Simulation summary

Compound & Space group & Case & Functional & Remark & Result \\
\hline
SrPbTi2O6 & P4/mmm & +2% biaxial strain in the (001) plane, other dimensions held & PBE & doubtful & hole conductivity effective mass (directional harmonic mean) 1.732 m_0 \\
MgCaO$_2$ & R$\bar{3}$m & -1% biaxial strain in the (11-20) plane & PBE & - & hole conductivity effective mass (directional harmonic mean) 0.912 m_0; strain energy 1.879 meV atom⁻¹; mean in-plane stress σ$_∥$ (positive = tensile) -2.710 GPa \\
ordered Ga$_{0.5}$Al$_{0.5}$P & P3m1 & - & PBEsol & - & hole conductivity effective mass (directional harmonic mean) 0.309 m_0 \\
ilmenite-type ZnSnO$_3$ & - & +3% biaxial strain in the (0001) plane & PBE & - & hole conductivity effective mass (directional harmonic mean) 2.702 m_0; strain energy 19.80 meV atom⁻¹; mean in-plane stress σ$_∥$ (positive = tensile) 8.906 GPa \\